Calculated properties

gas-phase dissociative electron attachment e⁻ + GaMe3(py) → GaMe3⁻ + pyridine, py: pyridine by PBE0-D3(BJ)//ωB97X-D3(BJ) (remark: not checked against measurements) => reaction threshold energy from thermochemistry at 0 K 0.89 eV
bilayer of CdI2-type ZnBr2 on HfSe2 with parallel layers in AbC/BcA stacking, sites lettered from the bottom, anions in capitals, strained to a common lattice by rev-vdW-DF2 (remark: not checked against measurements) => absolute VBM position (referenced to the vacuum above) -5.621 eV, conduction-band minimum (CBM) measured from the upper-surface vacuum level -5.119 eV
gas-phase dissociation Mg(EtCp)(OH) → Mg(OH) + EtCp by PBE0-D3(BJ)//ωB97X-D3(BJ) (remark: not checked against measurements) => 0 K bond dissociation energy 3.31 eV
splitting of surface-bound H2O2 into 2 surface-bound OH fragments on molybdenum(110) with a pre-existing chlorine coverage of 8.9 atoms per nm², 1.12 nm² cell by harmonic transition-state theory on RPBE//rev-vdW-DF2 (remark: an adsorbed state may be short-lived; only a state on top of the layer, and a chemisorbed one may have been missed; the barrier may be too high, as the path starts above the reactants' lowest state; the layer rearranges into a higher form than its reference, and a lower one may exist; the saddle is mainly another motion than the bond's breaking; the reactant is unbound in this method, so this means little) => lg(k_fwd/s⁻¹) at 200 °C -3.1, lg(k_fwd/s⁻¹) at 300 °C -0.6, lg(k_fwd/s⁻¹) at 400 °C 1.1
a bilayer of ZrSSe (S-Zr-Se from the bottom) on SnSe2 in AbC AcB stacking, sites lettered from the bottom, anions in capitals, strained to a common lattice by HSE06 on r2SCAN+rVV10 geometries (remark: not checked against measurements) => calculated Eg 1.36 eV
MgO (Fm-3m), B on Mg's site next to Na on Mg's site, in its lowest form at each charge by HSE06 hybrid DFT (remark: the supercell may bias an open shell's anisotropy; not checked against measurements) => lowest diagonal component of the elastic dipole tensor in its principal axes, for charge state -1 and a Fermi level at the valence band edge (positive if it swells the crystal) 3.2 eV, middle principal elastic dipole moment at charge -1, Fermi level at VBM (sign convention: positive expands the crystal) 5.2 eV, maximum principal elastic dipole, charge -1, EF − E_VBM = 0 (positive for expansion) 13.9 eV
gaseous Rh(hfac)(C2H4)2, name: bis(ethylene)(hexafluoroacetylacetonato)rhodium by G0W0@ωB97X-D3(BJ)//ωB97X-D3(BJ) (remark: not checked against measurements) => electron binding energy of occupied level 13, numbered downward from the highest with degenerate levels taken together 14.7 eV, electron binding energy of occupied level 14, numbered downward from the highest with degenerate levels taken together 15.1 eV, electron binding energy of occupied level 15, numbered downward from the highest with degenerate levels taken together 15.2 eV, electron binding energy of occupied level 16, numbered downward from the highest with degenerate levels taken together 15.4 eV, electron binding energy of occupied level 17, numbered downward from the highest with degenerate levels taken together 15.8 eV, electron binding energy of occupied level 18, numbered downward from the highest with degenerate levels taken together 15.9 eV
added nitrogen atom in amorphous Ru50Ta50, mean over cells, most stable site half filled in equilibrium with ideal N2 gas by r2SCAN meta-GGA (remark: not checked against measurements; a most stable site has a host atom moved to another place, and a lower one may have been missed; a learned potential made the glass) => lg(p_gas/bar) at 25 °C -60.3, lg(p_gas/bar) at 100 °C -46.4, lg(p_gas/bar) at 400 °C -21.7
the reaction Ru(PhEt)(chd)* → Ru(chd)* + PhEt* on Ru(0001) precovered with 7.5 CO per nm², 1.59 nm² cell, PhEt: ethylbenzene, chd: 1,3-cyclohexadiene by r2SCAN+rVV10//rev-vdW-DF2 (remark: the same calculation in rev-vdW-DF2 missed its lab check on clean surfaces' barriers; the clean surface's value is doubtful; DFT didn't follow the whole path; the saddle is mainly another motion than the bond's breaking) => difference in gas-referenced transition-state energy between the covered and clean surfaces (covered − clean) -0.27 eV
amorphous In-Zn oxide (In:Zn = 1:2), O atom (neighbours Zn at 1.94 Å (which has 4 O), Zn at 1.97 Å (4 O), Zn at 2.07 Å (4 O), In at 2.14 Å (6 O)), defect-free, quenched sample 2, 1 eV broadening, energy scale calibrated to ZnO's measured peak by r2SCAN with a full core hole (remark: such values missed their lab check; a learned potential made the glass) => O K-edge onset energy (σ = 0.25 Mb) 532.30 eV, center of gravity of the O K-edge absorption from 528 to 548 eV 538.43 eV, energy position of peak 1 of 4 in the O K-edge X-ray absorption near-edge structure 534.1 eV, E_peak (O K-edge XAS, 2nd of 4 peaks) 535.4 eV, energy of the 3rd of 4 absorption maxima at the oxygen K edge 537.5 eV, 4th peak energy in O K-XANES (of 4 peaks) 546.3 eV
amorphous In-Ga-Zn-O (In:Ga:Zn = 3:2:1), O atom (bonded to 1 In, 1 Ga and 1 Zn; 3.17 Å from the defect) at an O vacancy (charge 0; the missing O was bonded to 1 In, 1 Ga and 1 Zn; nearest metals Zn at 1.5 Å, Ga at 1.7 Å, In at 2.5 Å, In at 3.1 Å and Ga at 3.4 Å) by r2SCAN meta-GGA (remark: not checked against measurements; a learned potential made the glass; with the core hole its sign may differ) => initial-state O 1s core-level binding energy shift relative to the O average in the defect-free film 0.08 eV, O 1s binding energy shift without final-state effects, relative to the same atom in the absence of the defect -0.03 eV
bare β-Si3N4(0001), Mo atom (bonded to 6 C, and to Si of the surface) of intact adsorbed Mo(CO)6, coverage 0.67 per nm² by HSE06 ΔSCF on r2SCAN+rVV10 geometries (remark: its lab check passed, but had no case like this; the surface is metastable, as it has a lower form; its calibration, in a metal, may not carry over; at best metastable, as a reacted form is lower; less sure for a transition metal in a compound) => BE(Mo 3d5/2) relative to E_vac of the surface prior to adsorption (single-line experimental calibration) 234.35 eV
H2PO4⁻-mediated Sn–O bond scission in the SnO2 model cluster Sn(OH)3-OSn(OH)3 in water, 3 further explicit waters, etchant at 1 mol/L, a path on which the metal first binds the new group by PBE0-D3(BJ)/SMD//B3LYP-D4 (remark: this method missed its lab check; no saddle was found, so a constrained structure stands in for it; includes the metal's uptake of water; the metal may hold too few waters; forms with a further bridge, which can be much lower, were left out) => Gibbs energy at 25 °C of the second transition state, where the tin–oxygen bond breaks, referenced to infinitely separated reactants -71.2 kJ/mol
Si0.5Ge0.5(100)-(2×1), with one H on each dimer atom, etch step (*Ge)2(*SiH)Ge• + SF6(g) → (*Ge)2(*SiH)GeF + SF5(g) (the dangling bond taking F from SF6), 1.22 nm² cell by r2SCAN+rVV10 (remark: one random arrangement of the alloy) => bond length d_Ge–F in the product for the bond formed in the reaction 1.77 Å
CH3CHCH2(ad) → CH2CHCH2(ad) + H(ad) on Al/Co-terminated CoAl(110) precovered with AlCl at 6.6 × 10¹⁴ cm⁻², 0.91 nm² cell by harmonic transition-state theory on RPBE//rev-vdW-DF2 (remark: an adsorbed state may be short-lived; the layer rearranges into a higher form than its reference, and a lower one may exist) => log10 of the reverse rate coefficient in s⁻¹ per surface site at 300 °C, for unit coverages of the reacting species 1.9
isolated Au atom adsorbed on 1L-WSe2 at +3% biaxial strain by rev-vdW-DF2 (remark: the same calculation in r2SCAN+rVV10 missed its lab check on barriers) => surface migration energy by the hopping mechanism, easiest direction 0.045 eV
am-HfO2 with a surface OH concentration of 6.7 per nm², C atom (in C12H29N3Ta; bonded to N and 3 C) of the adsorbed product of the step O-H* + Ta(NtBu)(NEt2)3 → O-Ta(NtBu)(NEt2)2* + HNEt2, coverage 0.84 per nm² by HSE06 ΔSCF on r2SCAN+rVV10 geometries (remark: its lab check passed, but had no case like this; one small patch, and a learned potential made the glass; the product may have lower forms) => BE(C 1s) relative to E_vac of the surface prior to adsorption (single-line experimental calibration) 290.14 eV
Rh (Fm-3m), in tension along [221], other stresses relaxed by r2SCAN meta-GGA => dilatation at 1% applied strain in tension 0.5 %, dilatation at 2.5% applied strain in tension 1.4 %, dilatation at 5% applied strain in tension 2.7 %, dilatation at 7.5% applied strain in tension 3.9 %
amorphous In-Ga-Zn-O (In:Ga:Zn = 1:3:6), Zn atom (neighbours O at 2.00, 2.04 and 2.10 Å; H at 1.64 Å; nearest metal Zn at 2.62 Å; 1.64 Å from the defect) at interstitial H (charge -1; as H on metal; nearest metals Zn at 1.6 Å, Zn at 1.7 Å, Zn at 2.9 Å, Zn at 3.1 Å and Zn at 3.2 Å) by r2SCAN meta-GGA (remark: not checked against measurements; a learned potential made the glass; usually not the lowest form at this charge; includes a lasting rearrangement of the glass; without the cell's charged background, about 0.2 eV higher per unit of positive charge; with the core hole its sign may differ) => initial-state Zn 1s core-level binding energy shift relative to the Zn average in the defect-free film 0.95 eV, Zn 1s binding energy shift without final-state effects, relative to the same atom in the absence of the defect 0.67 eV
solid Zn(tmeda)(C4H9)2 (C4H9 has SMILES C[CH-]CC), molecular crystal, space group C2/c, 2 formula units per primitive cell by rev-vdW-DF2 => mean Zn–C bond distance 2.034 Å, mean Zn–N bond distance 2.372 Å, intermolecular d_min(H···H) 2.30 Å, shortest intermolecular d(C···H) 2.89 Å, intermolecular d_min(C···C) 3.56 Å
Ni at the coincidence-site interface formed by joining Rh(111) to Ti(0001), one solute atom per 1.00 nm², matched at 16:13 surface cells, rotated by 13.9°, Ti strained by 1.6% and 1.6% by RPBE (remark: the same calculation in r2SCAN missed its lab check; an idealized interface, with no sites tried inside the Ti; a lower structure may exist; the conductor would break within itself first) => free-surface minus interface segregation energy per solute atom (Rice-Wang, negative = embrittling), with the solute on the Ti fracture surface -0.27 eV
amorphous In-Ga-Zn-O (In:Ga:Zn = 1:4:1), O atom (bonded to 1 In, 1 Ga and 1 Zn; 3.09 Å from the defect) at interstitial H (charge -1; as a hydroxyl; nearest metals Ga at 2.3 Å, Zn at 2.6 Å, Ga at 2.6 Å, In at 2.8 Å and Zn at 2.9 Å) by HSE06 on r2SCAN geometries (remark: such values missed their lab check; a learned potential made the glass; metals trap two of the electrons, and in HSE06 such forms are almost never as stable as charge +1; includes a lasting rearrangement of the glass) => ¹⁷O QCC (C_Q) 4.54 MHz
MoP (P-6m2), vacancy-assisted bismuth migration, on Mo's site, paired with a vacancy of Mo by RPBE on r2SCAN geometries (remark: not checked against measurements; a structure wasn't relaxed in its final electronic state) => solute–vacancy binding energy (positive = attractive) 0.48 eV
wet-etch step in which OH⁻ breaks the Si-O bond of Si(OH)3-OH in water, 4 further explicit waters, etchant at 1 mol/L, associative path by LC-ωPBE-D3(BJ)/SMD//B3LYP-D4 (remark: this method missed its lab check) => effective activation Gibbs energy at 25 °C (maximum rise above the lowest preceding minimum, reactants included) 49.7 kJ/mol, log10 of the Eyring rate constant per bond (s⁻¹) at 25 °C and 1 M etchant 4.1
gaseous Hf(NMe2)2(OiPr), name: bis(dimethylamido)(isopropoxo)hafnium by binary-encounter-Bethe (BEB) theory on G0W0 levels//ωB97X-D3(BJ) (remark: not checked against measurements) => total electron-impact ionization cross section at 50 eV 32.4 Å², total electron-impact ionization cross section at 70 eV 34.0 Å², total electron-impact ionization cross section at 100 eV 32.9 Å², total electron-impact ionization cross section at 200 eV 26.0 Å², total electron-impact ionization cross section at 500 eV 15.2 Å², total electron-impact ionization cross section at 1000 eV 9.18 Å²
Zn2SnO4 (P4122) with 12.5% of the Sn sites occupied by Zr (1.5×10²¹ cm⁻³), periodic array of neutral dopants, at the undoped r2SCAN lattice, no spin-orbit coupling by TASK on r2SCAN geometries (remark: not checked against measurements) => host-band free-carrier density normalised to the dopant density 0.00
freestanding (110)-oriented film of SnO2 in the α-PbO2 structure (Pbcn, 2 cation layers thick), indexed on a 4.7 × 5.7 × 5.2 Å cell, bare by r2SCAN+rVV10 (remark: not checked against measurements) => cation layer 1 effective coordination number (layers numbered from the surface, mean of top and bottom) 5.4
diamond cubic Si (Fd-3m), Sb on Si's site next to Se on Si's site, in its lowest form at each charge by HSE06 hybrid DFT (remark: the pair may not be bound) => Ω_rel for q = +2 with EF at the valence-band maximum 18.0 Å³, Ω_rel for q = +2 with EF at the conduction-band minimum 12.3 Å³, biaxial strain coefficient of the formation energy ((001) plane, tensile strain positive) in charge state +2, Fermi energy at the valence-band maximum -139 meV/%, minimum ∂E_form/∂ε over orientations, uniaxial tension along [110] with lateral relaxation, charge state +2, Fermi level at Ev -90 meV/%, strain coefficient of the formation energy (tension positive) for uniaxial loading along [110] with free lateral relaxation, most positive over orientations, charge +2, Fermi level at EV -39 meV/%
Ta(CH3O)4(NH)(a) + H(a) → Ta(CH3O)3(NH)(a) + CH3OH(a) on an ε-TaN(10-11) slab terminated by N atoms by optB88-vdW//rev-vdW-DF2 (remark: the same calculation in rev-vdW-DF2 missed its lab check; only an estimate, as no saddle converged) => activation barrier with respect to the separately adsorbed reactants 1.29 eV
amorphous In-Zn oxide (In:Zn = 5:1), O atom (bonded to 4 In; 2.10 Å from the defect) at an O vacancy (charge +2; the missing O was bonded to 4 In; nearest metals In at 2.3 Å, In at 2.7 Å, In at 2.7 Å, In at 2.8 Å and In at 3.4 Å) by LAK on r2SCAN geometries (remark: such values missed their lab check; a learned potential made the glass) => ¹⁷O QCC (C_Q) 2.31 MHz
hydroxylated hexagonal La2O3(0001), with 10.0 OH per nm², Cl atom (in AlClHO; bonded to Al; accepting an H bond from O) of the adsorbed product of the step O-AlCl2* + H2O → O-AlCl(OH)* + HCl (earlier: AlCl3 monomer binds at O-H and loses Cl as HCl), coverage 0.83 per nm² by PBEsol ΔSCF on r2SCAN+rVV10 geometries (remark: its lab check passed, but had no case like this; one of several forms of this termination; the surface is metastable, as it has a lower form; the product may have lower forms; a little less sure, as it converged slowly) => BE(Cl 2p3/2) relative to E_vac of the surface prior to adsorption (single-line experimental calibration) 202.99 eV
amorphous-phase In2O3, O atom (bonded to 4 In; 3.76 Å from the defect) at interstitial H (charge +1; as a hydroxyl; nearest metals In at 2.4 Å, In at 2.7 Å, In at 2.7 Å, In at 2.8 Å and In at 2.8 Å) by HSE06 on r2SCAN geometries (remark: such values missed their lab check; a learned potential made the glass) => ¹⁷O QCC (C_Q) 2.29 MHz